Calculated properties

Compound; Symmetry; System; Method; Remark; Result
trigonal NbTa5C6; P-3m1, #164; neutral vacant C site (Va(C)) (site 2 of 3), supercell of 48 atoms; DFT (r2SCAN); -; density of states within about 0.4 eV of the Fermi energy 0.320 states/eV per atom
orthorhombic CuYSi; Pmmm, #47; -; hybrid DFT (HSE06); -; density of states within about 0.4 eV of the Fermi energy 0.356 states/eV per atom
rhombohedral SrGe2P2; R-3m, #166; C replacing P (C(P)), on 1 of 14 sublattice sites; SevenNet-l3i5 (machine-learned potential); doubtful: it includes the strain energy of another functional's geometry; substitution energy 2.29 eV
Pt4TiPd3Si2Ge2; I4mm; -; DFT (r2SCAN); -; E_f -0.57 eV per atom